Calculated properties

| Crystal | System | Method | Remark | log₁₀ of uptake rate on TiSi2(001) over SiO2 (lower limit, 150 °C) | log₁₀ of uptake rate on TiSi2(001) over SiO2 (lower limit, 250 °C) | log₁₀ of uptake rate on TiSi2(001) over SiO2 (lower limit, 350 °C) | Upper bound of the log10 uptake-rate ratio of TiSi2(001) to SiO2 at 150 °C | Upper bound of the log10 uptake-rate ratio of TiSi2(001) to SiO2 at 250 °C | Upper bound of the log10 uptake-rate ratio of TiSi2(001) to SiO2 at 350 °C |
|---|---|---|---|---|---|---|---|---|---|
| bare C54-TiSi2(001) substrate against an amorphous SiO2 substrate with 4.1 × 10¹⁴ OH/cm² | initial uptake of HfCl4 after the inhibitor aniline (100 Pa; a full layer wherever it stays), precursor partial pressure 10 Pa | transition-state theory on optB88-vdW//r2SCAN+rVV10 (no better than guessing on published processes) | r2SCAN+rVV10 missed its lab check on sticking probabilities; first steps on ideal surfaces, not a film's selectivity; one patch of a glass that a learned potential made; the limits are for a further step that takes 1 s or no time; the slab has a lower form; this approach missed its lab check on selectivity; uptake on TiSi2(001) is rough | -37.0 | -33.3 | -30.7 | -20.1 | -17.1 | -15.0 |